Relaxed structures from a DFT study of SiClCH2CHCH2 adsorbed on Co/Si-terminated CoSi2(110)

They can include metastable forms and reference structures, such as a clean host or a free molecule. Learned potentials proposed many of the starting structures, and made any amorphous part.

A slab (C3ClCo30H5Si61), relaxed in rev-vdW-DF2 with the first 54 atoms held:
100
Lattice="11.3475 0 0 -3.7825 10.6985 0 0 0 25" pbc="T T F"
Co 0 0 6
Si 6.935 0.446 6
Si 9.456 1.337 6
Co 5.043 1.783 6
Si 0.63 2.229 6
Si 3.152 3.12 6
Co -1.261 3.566 6
Si 5.674 4.012 6
Si 8.195 4.904 6
Co 3.783 5.349 6
Si -0.63 5.795 6
Si 1.891 6.687 6
Co -2.522 7.132 6
Si 4.413 7.578 6
Si 6.935 8.47 6
Co 2.522 8.915 6
Si -1.891 9.361 6
Si 0.63 10.253 6
Si 1.261 0.446 7.891
Co 8.195 0.892 7.891
Si 3.783 1.337 7.891
Si 6.304 2.229 7.891
Co 1.891 2.675 7.891
Si 8.826 3.12 7.891
Si 0 4.012 7.891
Co 6.935 4.458 7.891
Si 2.522 4.904 7.891
Si 5.043 5.795 7.891
Co 0.63 6.241 7.891
Si 7.565 6.687 7.891
Si -1.261 7.578 7.891
Co 5.674 8.024 7.891
Si 1.261 8.47 7.891
Si 3.782 9.361 7.891
Co -0.63 9.807 7.891
Si 6.304 10.253 7.891
Co 0 0 9.783
Si 6.935 0.446 9.783
Si 9.456 1.337 9.783
Co 5.043 1.783 9.783
Si 0.63 2.229 9.783
Si 3.152 3.12 9.783
Co -1.261 3.566 9.783
Si 5.674 4.012 9.783
Si 8.195 4.904 9.783
Co 3.783 5.349 9.783
Si -0.63 5.795 9.783
Si 1.891 6.687 9.783
Co -2.522 7.132 9.783
Si 4.413 7.578 9.783
Si 6.935 8.47 9.783
Co 2.522 8.915 9.783
Si -1.891 9.361 9.783
Si 0.63 10.253 9.783
Si 0.022 4.003 11.64
Co 0.599 6.231 11.607
Co 5.686 8.029 11.587
Si 1.243 8.434 11.642
Co -0.591 9.812 11.613
Si 1.299 0.428 11.678
Si 3.799 1.331 11.679
Si 6.318 2.265 11.679
Co 1.898 2.664 11.682
Si 8.813 3.103 11.702
Co 6.924 4.483 11.662
Si 2.497 4.908 11.672
Si 5.022 5.816 11.667
Si 7.576 6.726 11.691
Si -1.276 7.603 11.693
Si 3.775 9.329 11.705
Si 6.312 10.252 11.735
Co 8.168 0.866 11.794
Si 0.591 2.148 13.541
Si 3.269 3.149 13.498
Co -1.196 3.655 13.466
Si 8.248 5.009 13.472
Co 3.686 5.455 13.543
Si 4.568 7.568 13.543
Co 2.49 8.561 13.486
Co -3.642 10.564 13.543
Si 9.555 1.389 13.605
Co 5.142 1.719 13.551
Si 5.663 4.161 13.587
Si -0.698 5.886 13.574
Co -2.549 7.296 13.573
Si 6.802 8.431 13.584
Si -1.634 9.431 13.63
Si 0.708 10.153 13.578
Si 6.875 0.177 13.658
Si 1.623 6.47 13.69
H 4.671 9.724 15.23
Si 6.248 2.618 15.287
C 4.088 10.655 15.296
C 8.792 1.17 15.388
H 8.576 3.322 15.849
H 9.663 0.965 16.04
C 8.021 2.375 15.957
H 3.406 10.561 16.16
H 7.878 2.212 17.041
Cl 5.083 2.947 16.992

A slab (C3ClCo30H5Si61), relaxed in rev-vdW-DF2 with the first 54 atoms held:
100
Lattice="11.3475 0 0 -3.7825 10.6985 0 0 0 25" pbc="T T F"
Co 0 0 6
Si 6.935 0.446 6
Si 9.456 1.337 6
Co 5.043 1.783 6
Si 0.63 2.229 6
Si 3.152 3.12 6
Co -1.261 3.566 6
Si 5.674 4.012 6
Si 8.195 4.904 6
Co 3.783 5.349 6
Si -0.63 5.795 6
Si 1.891 6.687 6
Co -2.522 7.132 6
Si 4.413 7.578 6
Si 6.935 8.47 6
Co 2.522 8.915 6
Si -1.891 9.361 6
Si 0.63 10.253 6
Si 1.261 0.446 7.891
Co 8.195 0.892 7.891
Si 3.783 1.337 7.891
Si 6.304 2.229 7.891
Co 1.891 2.675 7.891
Si 8.826 3.12 7.891
Si 0 4.012 7.891
Co 6.935 4.458 7.891
Si 2.522 4.904 7.891
Si 5.043 5.795 7.891
Co 0.63 6.241 7.891
Si 7.565 6.687 7.891
Si -1.261 7.578 7.891
Co 5.674 8.024 7.891
Si 1.261 8.47 7.891
Si 3.782 9.361 7.891
Co -0.63 9.807 7.891
Si 6.304 10.253 7.891
Co 0 0 9.783
Si 6.935 0.446 9.783
Si 9.456 1.337 9.783
Co 5.043 1.783 9.783
Si 0.63 2.229 9.783
Si 3.152 3.12 9.783
Co -1.261 3.566 9.783
Si 5.674 4.012 9.783
Si 8.195 4.904 9.783
Co 3.783 5.349 9.783
Si -0.63 5.795 9.783
Si 1.891 6.687 9.783
Co -2.522 7.132 9.783
Si 4.413 7.578 9.783
Si 6.935 8.47 9.783
Co 2.522 8.915 9.783
Si -1.891 9.361 9.783
Si 0.63 10.253 9.783
Co 8.204 0.878 11.593
Si 8.817 3.082 11.624
Si 7.504 6.601 11.573
Co -0.645 9.828 11.594
Si 6.284 10.249 11.645
Si 1.232 0.46 11.688
Si 3.794 1.336 11.702
Si 6.3 2.189 11.696
Co 1.884 2.675 11.659
Si 0.011 4.029 11.684
Co 6.942 4.421 11.678
Si 2.482 4.926 11.701
Si 5.032 5.786 11.662
Si -1.342 7.637 11.705
Co 5.72 8.007 11.725
Si 1.234 8.505 11.709
Si 3.79 9.349 11.689
Co 0.592 6.289 11.751
Si -0.899 5.9 13.441
Co 8.214 7.67 13.427
Si 0.518 2.182 13.51
Si 3.212 3.087 13.521
Co 10.003 3.595 13.457
Si 5.637 3.912 13.515
Co 3.833 5.329 13.49
Co 2.451 9.143 13.521
Si -1.842 9.51 13.533
Co 7.486 10.573 13.534
Si 7.143 0.571 13.603
Si 9.457 1.331 13.581
Co 5.099 1.643 13.585
Si 8.092 4.932 13.627
Si 1.931 6.751 13.639
Si 4.242 7.628 13.605
Si 0.425 10.211 13.645
Si 6.311 8.676 13.964
H -0.462 7.77 14.918
C -0.403 6.684 15.128
C 1.073 6.357 15.337
Si 8.176 6.567 15.358
H 1.239 5.286 15.551
H 1.54 6.947 16.145
C -1.456 6.375 16.199
H -1.37 5.346 16.586
Cl 6.73 6.534 16.864
H -1.387 7.061 17.061

A slab (C3ClCo30H5Si61), relaxed in rev-vdW-DF2 with the first 54 atoms held:
100
Lattice="11.3475 0 0 -3.7825 10.6985 0 0 0 25" pbc="T T F"
Co 0 0 6
Si 6.935 0.446 6
Si 9.456 1.337 6
Co 5.043 1.783 6
Si 0.63 2.229 6
Si 3.152 3.12 6
Co -1.261 3.566 6
Si 5.674 4.012 6
Si 8.195 4.904 6
Co 3.783 5.349 6
Si -0.63 5.795 6
Si 1.891 6.687 6
Co -2.522 7.132 6
Si 4.413 7.578 6
Si 6.935 8.47 6
Co 2.522 8.915 6
Si -1.891 9.361 6
Si 0.63 10.253 6
Si 1.261 0.446 7.891
Co 8.195 0.892 7.891
Si 3.783 1.337 7.891
Si 6.304 2.229 7.891
Co 1.891 2.675 7.891
Si 8.826 3.12 7.891
Si 0 4.012 7.891
Co 6.935 4.458 7.891
Si 2.522 4.904 7.891
Si 5.043 5.795 7.891
Co 0.63 6.241 7.891
Si 7.565 6.687 7.891
Si -1.261 7.578 7.891
Co 5.674 8.024 7.891
Si 1.261 8.47 7.891
Si 3.782 9.361 7.891
Co -0.63 9.807 7.891
Si 6.304 10.253 7.891
Co 0 0 9.783
Si 6.935 0.446 9.783
Si 9.456 1.337 9.783
Co 5.043 1.783 9.783
Si 0.63 2.229 9.783
Si 3.152 3.12 9.783
Co -1.261 3.566 9.783
Si 5.674 4.012 9.783
Si 8.195 4.904 9.783
Co 3.783 5.349 9.783
Si -0.63 5.795 9.783
Si 1.891 6.687 9.783
Co -2.522 7.132 9.783
Si 4.413 7.578 9.783
Si 6.935 8.47 9.783
Co 2.522 8.915 9.783
Si -1.891 9.361 9.783
Si 0.63 10.253 9.783
Si 8.797 3.107 11.646
Co 6.917 4.457 11.647
Co 5.642 8.015 11.607
Co -0.606 9.814 11.585
Si 6.301 10.209 11.641
Si 1.268 0.423 11.701
Co 8.238 0.892 11.672
Si 3.794 1.343 11.723
Si 6.319 2.224 11.683
Si 0.005 4.026 11.686
Si 2.51 4.891 11.711
Si 5.038 5.796 11.669
Co 0.613 6.258 11.669
Si 7.537 6.71 11.666
Si -1.284 7.607 11.687
Si 1.272 8.491 11.702
Si 3.759 9.367 11.696
Co 1.878 2.662 11.755
Si 7.008 0.449 13.548
Co 5.128 1.746 13.544
Si 0.479 2.118 13.495
Co 9.963 3.65 13.505
Si 8.14 5.02 13.546
Co 3.821 5.43 13.497
Si -0.759 5.825 13.498
Si 1.913 6.728 13.5
Si -1.718 9.405 13.548
Co 7.557 10.432 13.496
Si 3.215 3.158 13.609
Si 5.65 4.007 13.567
Co 8.718 7.285 13.553
Si 4.388 7.644 13.574
Co 2.496 8.969 13.582
Si 0.574 10.258 13.564
Si 9.47 1.143 13.652
Si 6.677 8.34 13.667
C 1.187 2.056 15.312
C 2.313 3.095 15.325
H 1.633 1.054 15.428
Si 9.78 2.704 15.482
H 1.893 4.109 15.464
H 3.044 2.922 16.134
C 0.062 2.247 16.353
Cl 8.301 2.938 16.926
H -0.087 1.349 16.975
H 0.295 3.077 17.042

A slab (C3ClCo30H5Si61), relaxed in rev-vdW-DF2 with the first 54 atoms held:
100
Lattice="11.3475 0 0 -3.7825 10.6985 0 0 0 25" pbc="T T F"
Co 0 0 6
Si 6.935 0.446 6
Si 9.456 1.337 6
Co 5.043 1.783 6
Si 0.63 2.229 6
Si 3.152 3.12 6
Co -1.261 3.566 6
Si 5.674 4.012 6
Si 8.195 4.904 6
Co 3.783 5.349 6
Si -0.63 5.795 6
Si 1.891 6.687 6
Co -2.522 7.132 6
Si 4.413 7.578 6
Si 6.935 8.47 6
Co 2.522 8.915 6
Si -1.891 9.361 6
Si 0.63 10.253 6
Si 1.261 0.446 7.891
Co 8.195 0.892 7.891
Si 3.783 1.337 7.891
Si 6.304 2.229 7.891
Co 1.891 2.675 7.891
Si 8.826 3.12 7.891
Si 0 4.012 7.891
Co 6.935 4.458 7.891
Si 2.522 4.904 7.891
Si 5.043 5.795 7.891
Co 0.63 6.241 7.891
Si 7.565 6.687 7.891
Si -1.261 7.578 7.891
Co 5.674 8.024 7.891
Si 1.261 8.47 7.891
Si 3.782 9.361 7.891
Co -0.63 9.807 7.891
Si 6.304 10.253 7.891
Co 0 0 9.783
Si 6.935 0.446 9.783
Si 9.456 1.337 9.783
Co 5.043 1.783 9.783
Si 0.63 2.229 9.783
Si 3.152 3.12 9.783
Co -1.261 3.566 9.783
Si 5.674 4.012 9.783
Si 8.195 4.904 9.783
Co 3.783 5.349 9.783
Si -0.63 5.795 9.783
Si 1.891 6.687 9.783
Co -2.522 7.132 9.783
Si 4.413 7.578 9.783
Si 6.935 8.47 9.783
Co 2.522 8.915 9.783
Si -1.891 9.361 9.783
Si 0.63 10.253 9.783
Co 8.158 0.885 11.602
Co 1.891 2.673 11.585
Co 6.976 4.457 11.616
Si 5.101 5.792 11.636
Si 7.533 6.679 11.613
Co 5.667 8.031 11.642
Si 3.799 9.365 11.643
Si 1.241 0.477 11.701
Si 3.783 1.356 11.705
Si 6.31 2.25 11.673
Si 8.831 3.09 11.676
Si 0.011 3.999 11.718
Si 2.546 4.888 11.713
Si -1.258 7.589 11.715
Si 1.248 8.467 11.717
Co -0.632 9.829 11.68
Si 6.265 10.273 11.671
Co 0.631 6.229 11.766
Co 8.643 7.13 13.445
Co 11.172 0.218 13.539
Co 5.051 1.99 13.54
Co 10.116 3.334 13.532
Co 4.054 5.113 13.491
Si 2.123 6.627 13.525
Co 2.652 8.916 13.475
Si -2.137 9.393 13.453
Si 0.777 10.321 13.524
Si 6.881 0.527 13.603
Si 0.799 2.306 13.624
Si 3.038 3.047 13.565
Si 8.303 4.809 13.598
Si -0.766 5.77 13.588
Si 4.482 7.426 13.587
Si 6.838 8.62 13.594
Si 9.147 1.259 13.661
Si 6.052 4.056 13.727
Si -0.57 9.298 15.212
C 1.464 6.138 15.262
H 1.779 5.093 15.412
C -0.06 6.25 15.356
H -0.442 5.432 15.995
H 1.976 6.744 16.03
C -0.518 7.562 16.018
H -1.574 7.471 16.338
Cl -0.919 10.558 16.841
H 0.065 7.697 16.949

A slab (C3ClCo30H5Si61), relaxed in rev-vdW-DF2 with the first 54 atoms held:
100
Lattice="11.3475 0 0 -3.7825 10.6985 0 0 0 25" pbc="T T F"
Co 0 0 6
Si 6.935 0.446 6
Si 9.456 1.337 6
Co 5.043 1.783 6
Si 0.63 2.229 6
Si 3.152 3.12 6
Co -1.261 3.566 6
Si 5.674 4.012 6
Si 8.195 4.904 6
Co 3.783 5.349 6
Si -0.63 5.795 6
Si 1.891 6.687 6
Co -2.522 7.132 6
Si 4.413 7.578 6
Si 6.935 8.47 6
Co 2.522 8.915 6
Si -1.891 9.361 6
Si 0.63 10.253 6
Si 1.261 0.446 7.891
Co 8.195 0.892 7.891
Si 3.783 1.337 7.891
Si 6.304 2.229 7.891
Co 1.891 2.675 7.891
Si 8.826 3.12 7.891
Si 0 4.012 7.891
Co 6.935 4.458 7.891
Si 2.522 4.904 7.891
Si 5.043 5.795 7.891
Co 0.63 6.241 7.891
Si 7.565 6.687 7.891
Si -1.261 7.578 7.891
Co 5.674 8.024 7.891
Si 1.261 8.47 7.891
Si 3.782 9.361 7.891
Co -0.63 9.807 7.891
Si 6.304 10.253 7.891
Co 0 0 9.783
Si 6.935 0.446 9.783
Si 9.456 1.337 9.783
Co 5.043 1.783 9.783
Si 0.63 2.229 9.783
Si 3.152 3.12 9.783
Co -1.261 3.566 9.783
Si 5.674 4.012 9.783
Si 8.195 4.904 9.783
Co 3.783 5.349 9.783
Si -0.63 5.795 9.783
Si 1.891 6.687 9.783
Co -2.522 7.132 9.783
Si 4.413 7.578 9.783
Si 6.935 8.47 9.783
Co 2.522 8.915 9.783
Si -1.891 9.361 9.783
Si 0.63 10.253 9.783
Co 8.188 0.878 11.629
Co 6.954 4.462 11.625
Si 2.531 4.887 11.648
Co 5.657 8.041 11.61
Co -0.627 9.815 11.642
Si 1.239 0.422 11.706
Si 3.804 1.34 11.697
Si 6.312 2.23 11.673
Co 1.879 2.659 11.675
Si 8.834 3.105 11.701
Si -0.013 4.011 11.701
Si 5.057 5.806 11.659
Co 0.638 6.257 11.727
Si 7.557 6.704 11.693
Si -1.288 7.597 11.696
Si 1.287 8.493 11.707
Si 6.31 10.256 11.706
Si 3.734 9.355 11.754
Si 0.574 2.206 13.505
Si 3.215 3.173 13.482
Si 5.705 4.016 13.523
Co 3.81 5.362 13.501
Si -0.734 5.765 13.49
Si 2.031 6.754 13.46
Si 0.544 10.208 13.521
Si 6.961 0.473 13.564
Si 9.392 1.295 13.58
Co 5.059 1.814 13.597
Co 10.059 3.544 13.573
Si 8.151 4.906 13.558
Co 8.79 7.161 13.57
Si 4.494 7.576 13.562
Si 6.846 8.45 13.568
Si -1.876 9.376 13.558
Co 7.547 10.673 13.587
Co 2.504 8.954 13.741
Si 4.562 0.827 15.501
C 1.902 8.053 15.54
H 0.823 8.039 15.732
C 2.604 9.28 15.818
H 2.414 7.132 15.853
H 3.668 9.181 16.051
C 1.914 10.406 16.549
Cl 3.002 1.391 16.776
H 6.441 0.373 17.018
H 1.282 10.007 17.361
